Computed values

PBE0-D3(BJ) gives the gas-phase reaction RhCp(cod) + H2 → RhH(cod) + CpH (cod: 1,5-cyclooctadiene) an absolute value of the TS imaginary frequency of 1091 1/cm, a R(H-H) at the transition state, bond breaking of 1.213 Å, a transition-state Rh-C bond length (bond being broken) of 2.710 Å, a forming C-H bond length in the transition state of 1.432 Å and a forming Rh-H bond length in the transition state of 1.618 Å. PBE0-D3(BJ) predicts that the gas-phase reaction SiH2(NMe2)2 → SiH3(NMe2) + MeN=CH2 has an absolute value of the TS imaginary frequency of 799 1/cm, a transition-state C-H bond length (bond being broken) of 1.673 Å, a transition-state Si-N bond length (bond being broken) of 2.027 Å and a forming Si-H bond length in the transition state of 1.641 Å. PBE0-D3(BJ) predicts that the gas-phase reaction La(nPr)3 → LaH(nPr)2 + propene has an absolute value of the TS imaginary frequency of 303 1/cm, a transition-state C-H bond length (bond being broken) of 2.061 Å, a transition-state La-C bond length (bond being broken) of 2.788 Å and a forming La-H bond length in the transition state of 2.153 Å. PBE0-D3(BJ) gives the gas-phase reaction Ru(EtCp)Me(CO)2 + NH3 → Ru(EtCp)(NH2)(CO)2 + CH4 an absolute value of the TS imaginary frequency of 1170 1/cm, a transition-state N-H bond length (bond being broken) of 1.455 Å, a transition-state Ru-C bond length (bond being broken) of 2.338 Å, a forming C-H bond length in the transition state of 1.305 Å and a forming Ru-N bond length in the transition state of 2.105 Å. PBE0-D3(BJ) gives the gas-phase reaction Hf(MeCp)2Me(OMe) + H2O → Hf(MeCp)2Me(OH) + MeOH an absolute value of the TS imaginary frequency of 581 1/cm, a transition-state O-H bond length (bond being broken) of 1.218 Å, a transition-state Hf-O bond length (bond being broken) of 2.201 Å, a forming O-H bond length in the transition state of 1.162 Å and a forming Hf-O bond length in the transition state of 2.286 Å. PBE0-D3(BJ) predicts that the gas-phase reaction SiCl3OCH(CH2N(CH3)2)(CH3) → CH3CHCHN(CH3)CH3 + SiCl3OH has a transition-state imaginary frequency, given as a positive number of 1142 1/cm, a breaking C-H bond distance at the TS of 1.221 Å, a breaking C-O bond distance at the TS of 2.21 Å and an O-H bond length in the transition state (forming bond) of 1.532 Å. PBE0-D3(BJ) gives the gas-phase reaction AsH2(NMe2) → AsH + HNMe2 an absolute value of the TS imaginary frequency of 1497 1/cm, a transition-state As-H bond length (bond being broken) of 1.639 Å, a transition-state As-N bond length (bond being broken) of 2.021 Å and a forming N-H bond length in the transition state of 1.402 Å. PBE0-D3(BJ) predicts that the gas-phase reaction W(NEt2)6 → W(NHEt)(NEt2)5 + C2H4 has an absolute value of the TS imaginary frequency of 1090 1/cm, a transition-state C-H bond length (bond being broken) of 1.648 Å, a transition-state N-C bond length (bond being broken) of 1.535 Å and a forming N-H bond length in the transition state of 1.161 Å. PBE0-D3(BJ) predicts that the gas-phase reaction ZrCl3(NHiPr) → ZrHCl3 + HN=CMe2 has an absolute value of the TS imaginary frequency of 189 1/cm, a transition-state C-H bond length (bond being broken) of 1.982 Å, a transition-state Zr-N bond length (bond being broken) of 2.263 Å and a forming Zr-H bond length in the transition state of 1.871 Å. PBE0-D3(BJ) gives the gas-phase reaction TiCl4 + NH3 → TiCl3(NH2) + HCl an absolute value of the TS imaginary frequency of 598 1/cm, a transition-state N-H bond length (bond being broken) of 1.391 Å, a transition-state Ti-Cl bond length (bond being broken) of 3.113 Å, a forming Cl-H bond length in the transition state of 1.465 Å and a forming Ti-N bond length in the transition state of 1.953 Å. PBE0-D3(BJ) gives the gas-phase reaction vtms → Si(CH2)(CH3)2 + C2H4 (vtms: vinyltrimethylsilane, SiC5H12) a transition-state imaginary frequency, given as a positive number of 1193 1/cm, a breaking C-H bond distance at the TS of 1.793 Å, a breaking Si-C bond distance at the TS of 2.208 Å and a C-H bond length in the transition state (forming bond) of 1.289 Å. PBE0-D3(BJ) gives the gas-phase reaction Al(nPr)3 → AlH(nPr)2 + propene an absolute value of the TS imaginary frequency of 615 1/cm, a transition-state C-H bond length (bond being broken) of 1.757 Å, a transition-state Al-C bond length (bond being broken) of 2.132 Å and a forming Al-H bond length in the transition state of 1.670 Å. PBE0-D3(BJ) predicts that the gas-phase reaction Te(NEt2)2 + NH3 → Te(NH2)(NEt2) + HNEt2 has an absolute value of the TS imaginary frequency of 845 1/cm, a transition-state N-H bond length (bond being broken) of 1.425 Å, a transition-state Te-N bond length (bond being broken) of 2.184 Å, a forming N-H bond length in the transition state of 1.171 Å and a forming Te-N bond length in the transition state of 2.396 Å. PBE0-D3(BJ) gives the gas-phase reaction ZrCp2Cl2 + HF → ZrCp2FCl + HCl an absolute value of the TS imaginary frequency of 171 1/cm, a transition-state F-H bond length (bond being broken) of 1.112 Å, a transition-state Zr-Cl bond length (bond being broken) of 3.094 Å, a forming Cl-H bond length in the transition state of 1.565 Å and a forming Zr-F bond length in the transition state of 2.173 Å. PBE0-D3(BJ) predicts that the gas-phase reaction SbH2(NEtMe) → SbH + HNEtMe has an absolute value of the TS imaginary frequency of 1449 1/cm, a transition-state Sb-H bond length (bond being broken) of 1.801 Å, a transition-state Sb-N bond length (bond being broken) of 2.197 Å and a forming N-H bond length in the transition state of 1.510 Å. PBE0-D3(BJ) predicts that the gas-phase reaction Ti(NMe2)3(OiPr) → Ti(NMe2)3(OH) + propene has an absolute value of the TS imaginary frequency of 1840 1/cm, a transition-state C-H bond length (bond being broken) of 1.320 Å, a transition-state O-C bond length (bond being broken) of 2.008 Å and a forming O-H bond length in the transition state of 1.332 Å. PBE0-D3(BJ) gives the gas-phase reaction HfI4 + NH3 → HfI3(NH2) + HI an absolute value of the TS imaginary frequency of 568 1/cm, a transition-state N-H bond length (bond being broken) of 1.439 Å, a transition-state Hf-I bond length (bond being broken) of 4.120 Å, a forming I-H bond length in the transition state of 1.802 Å and a forming Hf-N bond length in the transition state of 2.061 Å. PBE0-D3(BJ) predicts that the gas-phase reaction GeEt2 → GeHEt + C2H4 has an absolute value of the TS imaginary frequency of 634 1/cm, a transition-state C-H bond length (bond being broken) of 1.789 Å, a transition-state Ge-C bond length (bond being broken) of 2.127 Å and a forming Ge-H bond length in the transition state of 1.627 Å. PBE0-D3(BJ) predicts that the gas-phase reaction SiMe2(NMe2)2 + NH3 → SiMe(NH2)(NMe2)2 + CH4 has an absolute value of the TS imaginary frequency of 826 1/cm, a transition-state N-H bond length (bond being broken) of 1.122 Å, a transition-state Si-C bond length (bond being broken) of 2.486 Å, a forming C-H bond length in the transition state of 1.627 Å and a forming Si-N bond length in the transition state of 1.911 Å. PBE0-D3(BJ) predicts that the gas-phase reaction SiPh(OMe)3 + H2O → SiPh(OH)(OMe)2 + MeOH has an absolute value of the TS imaginary frequency of 773 1/cm, a transition-state O-H bond length (bond being broken) of 1.292 Å, a transition-state Si-O bond length (bond being broken) of 1.856 Å, a forming O-H bond length in the transition state of 1.122 Å and a forming Si-O bond length in the transition state of 1.879 Å. ωB97M-V predicts that the gas-phase reaction Mo(OtBu)4 → Mo(OH)(OtBu)3 + Me2C=CH2 (remark: a ground state's spin is unsure; the program warned about an electronic state) has an absolute value of the TS imaginary frequency of 786 1/cm, a transition-state C-H bond length (bond being broken) of 1.191 Å, a transition-state O-C bond length (bond being broken) of 2.458 Å and a forming O-H bond length in the transition state of 1.567 Å. PBE0-D3(BJ) gives the gas-phase reaction Ti(OMe)4 + H2 → TiH(OMe)3 + MeOH an absolute value of the TS imaginary frequency of 1070 1/cm, a R(H-H) at the transition state, bond breaking of 1.014 Å, a transition-state Ti-O bond length (bond being broken) of 2.047 Å, a forming O-H bond length in the transition state of 1.226 Å and a forming Ti-H bond length in the transition state of 1.933 Å. PBE0-D3(BJ) gives the gas-phase reaction NbO(NMe2)3 → Nb(O)H(NMe2)2 + MeN=CH2 an absolute value of the TS imaginary frequency of 156 1/cm, a transition-state C-H bond length (bond being broken) of 1.886 Å, a transition-state Nb-N bond length (bond being broken) of 2.421 Å and a forming Nb-H bond length in the transition state of 1.851 Å. PBE0-D3(BJ) gives the gas-phase reaction Mo(OMe)4 → MoH(OMe)3 + HCHO (remark: a ground state's spin is unsure) an absolute value of the TS imaginary frequency of 832 1/cm, a transition-state C-H bond length (bond being broken) of 1.539 Å, a transition-state Mo-O bond length (bond being broken) of 2.037 Å and a forming Mo-H bond length in the transition state of 1.705 Å. PBE0-D3(BJ) predicts that the gas-phase reaction RuCl3 + SiH4 → RuHCl2 + SiH3Cl has an absolute value of the TS imaginary frequency of 161 1/cm, a transition-state Si-H bond length (bond being broken) of 2.660 Å, a transition-state Ru-Cl bond length (bond being broken) of 2.396 Å, a forming Ru-H bond length in the transition state of 1.567 Å and a forming Cl-Si bond length in the transition state of 2.389 Å. PBE0-D3(BJ) predicts that the gas-phase reaction AsH2(vinyl) → AsH3 + C2H2 has an absolute value of the TS imaginary frequency of 877 1/cm, a transition-state C-H bond length (bond being broken) of 2.052 Å, a transition-state As-C bond length (bond being broken) of 1.903 Å and a forming As-H bond length in the transition state of 1.550 Å. PBE0-D3(BJ) gives the gas-phase reaction SiH3(NSi2H6) + H2O → SiH2(NSi2H6)(OH) + H2 (NSi2H6: disilylamido) an absolute value of the TS imaginary frequency of 1133 1/cm, a transition-state O-H bond length (bond being broken) of 1.110 Å, a transition-state Si-H bond length (bond being broken) of 1.773 Å, a d(H-H) of the forming bond in the transition state of 1.170 Å and a forming Si-O bond length in the transition state of 1.860 Å. PBE0-D3(BJ) predicts that the gas-phase reaction Ni(EtCp)2 → Ni(EtCp)(CH3) + cyclo[C(CH2)CHCHCHCH] (remark: a bond opens before this saddle, over an unknown barrier) has a transition-state imaginary frequency, given as a positive number of 332 1/cm, a stretched C–C distance of the dissociating bond in the transition state of 2.108 Å, a breaking Ni-C bond distance at the TS of 2.117 Å and a Ni-C bond length in the transition state (forming bond) of 2.108 Å. PBE0-D3(BJ) gives the gas-phase reaction Mo(CH2CHCH2)4 → Mo(CH2CHCH2)2 + CH2CHCH2CH2CHCH2 a transition-state imaginary frequency, given as a positive number of 338 1/cm, a shortest Mo-C distance in the transition state (breaking bond) of 2.421 Å, a longest Mo-C distance in the transition state (breaking bond) of 2.465 Å and a d_TS(C–C) of the forming bond of 1.956 Å. PBE0-D3(BJ) gives the gas-phase reaction WBr5 + NH3 → WBr4(NH2) + HBr (remark: spin-orbit coupling is treated only roughly) an absolute value of the TS imaginary frequency of 551 1/cm, a transition-state N-H bond length (bond being broken) of 1.448 Å, a transition-state W-Br bond length (bond being broken) of 3.414 Å, a forming Br-H bond length in the transition state of 1.577 Å and a forming W-N bond length in the transition state of 2.006 Å. PBE0-D3(BJ) predicts that the gas-phase reaction Ir(Me-amd)(C2H4)2 + NH3 → Ir(NH2)(C2H4)2 + HMe-amd (Me-amd: N,N'-dimethylacetamidinato) has an absolute value of the TS imaginary frequency of 1042 1/cm, a transition-state N-H bond length (bond being broken) of 1.268 Å, a transition-state Ir-N bond length (bond being broken) of 3.243 Å, a forming N-H bond length in the transition state of 1.283 Å and a forming Ir-N bond length in the transition state of 2.070 Å. PBE0-D3(BJ) predicts that the gas-phase reaction Ti(C5Me5)(OMe)3 + NH3 → Ti(NH2)(OMe)3 + C5Me5H has an absolute value of the TS imaginary frequency of 962 1/cm, a transition-state N-H bond length (bond being broken) of 1.240 Å, a transition-state Ti-C bond length (bond being broken) of 4.020 Å, a forming C-H bond length in the transition state of 1.509 Å and a forming Ti-N bond length in the transition state of 1.996 Å.